{"formula": "gaseous ScCp3", "case": "name: tris(cyclopentadienyl)scandium", "xc": "PBE0-D3(BJ)//ωB97X-D3(BJ)", "remark": "not checked against measurements", "vertical ionization energy [eV]": 6.64, "adiabatic ionization energy [eV]": 6.52, "vertical electron affinity EA_v [eV]": 0.33, "EA_ad [eV]": 0.60, "first VDE of the corresponding monoanion [eV]": 0.61}
{"formula": "gaseous HfBr3", "case": "name: hafnium tribromide", "xc": "PBE0-D3(BJ)//ωB97X-D3(BJ)", "remark": "not checked against measurements", "vertical ionization energy [eV]": 7.80, "adiabatic ionization energy [eV]": 7.54, "vertical electron affinity EA_v [eV]": 1.21, "EA_ad [eV]": 1.23, "first VDE of the corresponding monoanion [eV]": 1.34}
{"formula": "gaseous ReO(NMe2)", "case": "name: (dimethylamido)oxorhenium", "xc": "CCSD(T)//ωB97X-D3(BJ)", "remark": "not checked against measurements", "vertical ionization energy [eV]": 7.35, "adiabatic ionization energy [eV]": 7.33, "vertical electron affinity EA_v [eV]": 1.04, "EA_ad [eV]": 1.33, "first VDE of the corresponding monoanion [eV]": 1.51}
{"formula": "gaseous TaFCl2", "case": "name: dichlorofluorotantalum", "xc": "r2SCAN-D4//ωB97X-D3(BJ)", "remark": "not checked against measurements; a ground state's spin is unsure", "vertical ionization energy [eV]": 7.77, "adiabatic ionization energy [eV]": 7.66, "vertical electron affinity EA_v [eV]": 0.89, "EA_ad [eV]": 1.06}
{"formula": "gaseous TaClBr3", "case": "name: tribromochlorotantalum", "xc": "B2GP-PLYP-D3(BJ)//ωB97X-D3(BJ)", "remark": "not checked against measurements", "vertical ionization energy [eV]": 7.06, "adiabatic ionization energy [eV]": 6.78, "vertical electron affinity EA_v [eV]": 1.65, "EA_ad [eV]": 1.92, "first VDE of the corresponding monoanion [eV]": 2.24}
{"formula": "gaseous Ga(SiH3)", "case": "name: (silyl)gallium", "xc": "ωB97M-V//ωB97X-D3(BJ)", "remark": "not checked against measurements", "vertical ionization energy [eV]": 7.70, "adiabatic ionization energy [eV]": 7.39, "vertical electron affinity EA_v [eV]": 0.49, "EA_ad [eV]": 0.58, "first VDE of the corresponding monoanion [eV]": 0.62}
{"formula": "gaseous CuHF", "case": "name: fluorohydridocopper", "xc": "r2SCAN-D4//ωB97X-D3(BJ)", "remark": "not checked against measurements", "vertical ionization energy [eV]": 11.73, "adiabatic IP (cation undergoes rearrangement) [eV]": 7.77, "vertical electron affinity EA_v [eV]": 2.97, "EA_ad [eV]": 2.99, "first VDE of the corresponding monoanion [eV]": 3.10}
{"formula": "gaseous Zn(CF3)", "case": "name: (trifluoromethyl)zinc", "xc": "PBE0-D3(BJ)//ωB97X-D3(BJ)", "remark": "not checked against measurements", "vertical ionization energy [eV]": 8.50, "adiabatic ionization energy [eV]": 8.17, "vertical electron affinity EA_v [eV]": 1.41, "EA_ad [eV]": 1.64, "first VDE of the corresponding monoanion [eV]": 1.99}
{"formula": "gaseous guan", "case": "name: the neutral radical of the N,N'-diisopropyl-2-dimethylamidoguanidinato ligand", "xc": "ωB97M-V//ωB97X-D3(BJ)", "remark": "not checked against measurements", "vertical ionization energy [eV]": 8.17, "adiabatic IP (cation undergoes rearrangement) [eV]": 5.43, "vertical electron affinity EA_v [eV]": 1.79, "first VDE of the corresponding monoanion [eV]": 2.20}
{"formula": "gaseous NbF2Cl", "case": "name: chlorodifluoroniobium", "xc": "CCSD(T)//ωB97X-D3(BJ)", "remark": "not checked against measurements", "vertical ionization energy [eV]": 8.59, "adiabatic ionization energy [eV]": 8.33, "vertical electron affinity EA_v [eV]": 1.21}
{"formula": "gaseous dmamp", "case": "name: 1-dimethylamino-2-methyl-2-propoxyl radical", "xc": "r2SCAN-D4//ωB97X-D3(BJ)", "remark": "not checked against measurements", "vertical ionization energy [eV]": 7.63, "adiabatic IP (cation undergoes rearrangement) [eV]": 5.03, "vertical electron affinity EA_v [eV]": 1.27, "first VDE of the corresponding monoanion [eV]": 1.95}
{"formula": "gaseous SiHFBr", "case": "name: bromofluorosilyl radical", "xc": "r2SCAN-D4//ωB97X-D3(BJ)", "remark": "not checked against measurements", "vertical ionization energy [eV]": 9.13, "vertical electron affinity EA_v [eV]": 1.19, "EA_ad [eV]": 2.00, "first VDE of the corresponding monoanion [eV]": 2.64}
{"formula": "gaseous SiMe(CF3)", "case": "name: methyl(trifluoromethyl)silicon", "xc": "B2GP-PLYP-D3(BJ)//ωB97X-D3(BJ)", "remark": "not checked against measurements", "vertical ionization energy [eV]": 9.33, "adiabatic ionization energy [eV]": 8.80, "vertical electron affinity EA_v [eV]": 1.16, "first VDE of the corresponding monoanion [eV]": 1.47}
{"formula": "gaseous MgI(OH)", "case": "name: hydroxoiodomagnesium", "xc": "r2SCAN-D4//ωB97X-D3(BJ)", "remark": "not checked against measurements", "vertical ionization energy [eV]": 9.34, "adiabatic ionization energy [eV]": 9.26, "vertical electron affinity EA_v [eV]": 0.32, "EA_ad [eV]": 0.94, "first VDE of the corresponding monoanion [eV]": 1.73}
{"formula": "gaseous TaCl5(NH3)", "case": "name: amminepentachlorotantalum", "xc": "r2SCAN-D4//ωB97X-D3(BJ)", "remark": "not checked against measurements", "vertical ionization energy [eV]": 9.91, "adiabatic ionization energy [eV]": 9.57, "vertical electron affinity EA_v [eV]": 1.75, "EA_ad [eV]": 2.04, "first VDE of the corresponding monoanion [eV]": 2.28}
{"formula": "gaseous Ta(NEtMe)2", "case": "name: bis(ethylmethylamido)tantalum", "xc": "B2GP-PLYP-D3(BJ)//ωB97X-D3(BJ)", "remark": "not checked against measurements", "vertical ionization energy [eV]": 5.65}
{"formula": "gaseous H2Se", "case": "name: hydrogen selenide", "xc": "PBE0-D3(BJ)//ωB97X-D3(BJ)", "vertical ionization energy [eV]": 9.75}
{"formula": "gaseous Bi(vinyl)2", "case": "name: divinylbismuth", "xc": "B2GP-PLYP-D3(BJ)//ωB97X-D3(BJ)", "remark": "not checked against measurements", "vertical ionization energy [eV]": 6.89, "adiabatic ionization energy [eV]": 6.89, "vertical electron affinity EA_v [eV]": 1.11, "EA_ad [eV]": 1.25, "first VDE of the corresponding monoanion [eV]": 1.23}
{"formula": "gaseous CH2FCHF", "case": "name: 1,2-difluoroethyl radical", "xc": "B2GP-PLYP-D3(BJ)//ωB97X-D3(BJ)", "remark": "not checked against measurements", "vertical ionization energy [eV]": 9.50, "vertical electron affinity EA_v [eV]": 0.22, "adiabatic electron affinity for forming the anion as weakly bound fragments [eV]": 2.14, "VDE (anion optimizes to a loose complex of fragments) [eV]": 4.24}
{"formula": "gaseous Te(OMe)", "case": "name: methoxotellurium", "xc": "CCSD(T)//ωB97X-D3(BJ)", "remark": "not checked against measurements", "vertical ionization energy [eV]": 8.39, "adiabatic ionization energy [eV]": 8.31, "vertical electron affinity EA_v [eV]": 1.71, "EA_ad [eV]": 1.89, "first VDE of the corresponding monoanion [eV]": 1.93}
{"formula": "gaseous Mo(PF3)4", "case": "name: tetrakis(trifluorophosphine)molybdenum", "xc": "ωB97M-V//ωB97X-D3(BJ)", "remark": "not checked against measurements", "vertical ionization energy [eV]": 8.81, "adiabatic ionization energy [eV]": 8.06, "vertical electron affinity EA_v [eV]": 1.82, "EA_ad [eV]": 2.24, "first VDE of the corresponding monoanion [eV]": 2.72}
{"formula": "gaseous IrCp(PF3)", "case": "name: (cyclopentadienyl)(trifluorophosphine)iridium", "xc": "r2SCAN-D4//ωB97X-D3(BJ)", "remark": "not checked against measurements; a ground state's spin is unsure", "vertical ionization energy [eV]": 7.28, "adiabatic ionization energy [eV]": 6.99, "vertical electron affinity EA_v [eV]": 1.26, "EA_ad [eV]": 1.75}
{"formula": "gaseous AlBr3(PMe3)", "case": "name: tribromo(trimethylphosphine)aluminium", "xc": "PBE0-D3(BJ)//ωB97X-D3(BJ)", "remark": "not checked against measurements", "vertical ionization energy [eV]": 9.24, "adiabatic ionization energy [eV]": 8.83, "EA_ad [eV]": 0.28, "first VDE of the corresponding monoanion [eV]": 1.75}
{"formula": "gaseous Si(vinyl)Cl", "case": "name: chloro(vinyl)silicon", "xc": "r2SCAN-D4//ωB97X-D3(BJ)", "remark": "not checked against measurements", "vertical ionization energy [eV]": 8.67, "adiabatic ionization energy [eV]": 8.24, "vertical electron affinity EA_v [eV]": 1.07, "EA_ad [eV]": 1.37, "first VDE of the corresponding monoanion [eV]": 1.52}
{"formula": "gaseous Ga(PH3)", "case": "name: (phosphine)gallium", "xc": "CCSD(T)//ωB97X-D3(BJ)", "remark": "not checked against measurements", "vertical ionization energy [eV]": 5.48, "adiabatic ionization energy [eV]": 5.35, "vertical electron affinity EA_v [eV]": 0.21, "EA_ad [eV]": 0.33, "first VDE of the corresponding monoanion [eV]": 0.39}
{"formula": "gaseous Mo(SiMe3)F5", "case": "name: pentafluoro(trimethylsilyl)molybdenum", "xc": "B2GP-PLYP-D3(BJ)//ωB97X-D3(BJ)", "remark": "not checked against measurements; the neutral has a lower form", "vertical ionization energy [eV]": 9.60, "adiabatic IP (cation undergoes rearrangement) [eV]": 6.27, "vertical electron affinity EA_v [eV]": 2.34}
{"formula": "gaseous RuHCl3", "case": "name: trichlorohydridoruthenium", "xc": "PBE0-D3(BJ)//ωB97X-D3(BJ)", "remark": "not checked against measurements; a ground state's spin is unsure", "vertical ionization energy [eV]": 9.42, "adiabatic IP (cation undergoes rearrangement) [eV]": 9.41, "vertical electron affinity EA_v [eV]": 2.69, "EA_ad [eV]": 3.31, "first VDE of the corresponding monoanion [eV]": 3.51}
{"formula": "gaseous BCl2(OH2)", "case": "name: aquadichloroboron", "xc": "r2SCAN-D4//ωB97X-D3(BJ)", "remark": "not checked against measurements", "vertical ionization energy [eV]": 7.47, "adiabatic ionization energy [eV]": 5.83, "vertical electron affinity EA_v [eV]": 0.22, "adiabatic electron affinity for forming the anion as weakly bound fragments [eV]": 1.35, "VDE (anion optimizes to a loose complex of fragments) [eV]": 2.37}
{"formula": "gaseous Pb(OH)2", "case": "name: dihydroxolead", "xc": "PBE0-D3(BJ)//ωB97X-D3(BJ)", "remark": "not checked against measurements", "vertical ionization energy [eV]": 9.83, "adiabatic ionization energy [eV]": 9.35, "vertical electron affinity EA_v [eV]": 0.50, "EA_ad [eV]": 0.74, "first VDE of the corresponding monoanion [eV]": 1.01}
{"formula": "gaseous AsF", "case": "name: arsenic monofluoride", "xc": "B2GP-PLYP-D3(BJ)//ωB97X-D3(BJ)", "remark": "not checked against measurements", "vertical ionization energy [eV]": 9.38, "adiabatic ionization energy [eV]": 9.29, "vertical electron affinity EA_v [eV]": 0.83, "EA_ad [eV]": 0.94, "first VDE of the corresponding monoanion [eV]": 1.02}
{"formula": "gaseous SnF(NH2)2", "case": "name: diamidofluorotin", "xc": "CCSD(T)//ωB97X-D3(BJ)", "remark": "not checked against measurements", "vertical ionization energy [eV]": 8.26, "adiabatic ionization energy [eV]": 7.55, "vertical electron affinity EA_v [eV]": 1.97, "EA_ad [eV]": 2.64, "first VDE of the corresponding monoanion [eV]": 3.28}
{"formula": "gaseous GeCl3(OCH2CF3)", "case": "name: trichloro(2,2,2-trifluoroethoxy)germane", "xc": "B2GP-PLYP-D3(BJ)//ωB97X-D3(BJ)", "remark": "not checked against measurements", "vertical ionization energy [eV]": 11.71, "adiabatic ionization energy [eV]": 10.77, "vertical electron affinity EA_v [eV]": 0.33, "EA_ad [eV]": 1.91, "first VDE of the corresponding monoanion [eV]": 3.65}